PET-OMAD-S (machine-learned potential) gives LaPdSi in I41md a VRH shear modulus G of 19.35 GPa, an E_VRH of 54.38 GPa, a C11 of 110.9 GPa, a C12 of 76.87 GPa, a C13 of 90.65 GPa and a C33 of 132.8 GPa.